Task: estimate the HSE06 result for the (11-20) surface of Mg2SSe in P3m1 (4.1 Å film).
Answer: electron affinity 2.96 eV

Task: estimate the PBE+D3(BJ) result for a (110)-oriented As2GaLiNa2 surface in Cmce (13.9 Å film).
Answer: electron affinity 3.42 eV

Q: What does HSE06 give for an ultrathin sheet of 1T-HfS2 (1 layer)?
A: The electron affinity is 4.90 eV.

Q: What does rev-vdW-DF2 give for an ultrathin sheet of rhombohedral BN (3 layers) (remark: doubtful)?
A: The electron affinity is 1.58 eV.
In experiments on BN (cubic, F-43m), the electron affinity is -0.3 eV.

Q: What does PBE give for a (11-20)-oriented CdMgO4Zn2 surface in P3m1 (5.0 Å film)?
A: The electron affinity is 4.27 eV.

Task: estimate the PBE+D3 result for the (0001) surface plane of low quartz (O2Si) (7.4 Å film).
Answer: electron affinity 4.89 eV
When O2Si (amorphous) is measured, the electron affinity is 0.9 eV (300 K, approximate).

Q: What does LDA give for an ultrathin sheet of Mo2S3Se in Cm (1 layer) (remark: doubtful)?
A: The electron affinity is 4.39 eV.

Q: What does PBE give for a (010)-oriented NbO5V surface in Cm (3.7 Å film)?
A: The electron affinity is 4.67 eV.

Task: estimate the PBE result for a (10-10)-oriented lonsdaleite Si surface (16.7 Å film, hydrogen-capped).
Answer: electron affinity 3.85 eV

Task: estimate the vdW-DF-cx result for a (100)-oriented Al4InSb5 surface in Imm2 (8.9 Å film).
Answer: electron affinity 3.87 eV

Task: estimate the PBEsol result for a (11-20)-oriented OPYZn surface in R-3m (9.6 Å film).
Answer: electron affinity 2.97 eV

Q: What does PBE+D3(BJ) give for a (010)-oriented GeN2OSi surface in Cc (5.6 Å film)?
A: The electron affinity is 4.32 eV.

Task: estimate the LDA result for an ultrathin sheet of In3SSe2 in Cm (1 layer).
Answer: electron affinity 4.53 eV

Task: estimate the HSE03 result for an ultrathin sheet of PbSe2Zn in R3m (2 layers) (remark: doubtful).
Answer: electron affinity 4.63 eV

Q: What does HSE06@PBE give for a (11-20) thin film of AlGaN2 (about 8 Å thick, with In for the outermost Ga)?
A: The electron affinity is 3.69 eV.

Task: estimate the PBE result for the Pb_Sn defect in a sheet of PS3Sn (1 in 6).
Answer: electron affinity 4.15 eV